DFT results

lutetium manganese germanide (Lu3Mn4Ge4) in Immm by r²SCAN => net magnetization 0.00 μB per atom
ScCoNiSn in F-43m by r²SCAN => maximum local magnetic moment 1.58 Bohr magnetons, saturation magnetization 0.38 T, magnitude of the spin polarization at the Fermi level 52 %, energy of the lowest non-ferromagnetic order relative to the ferromagnetic state 30.8 meV per magnetic atom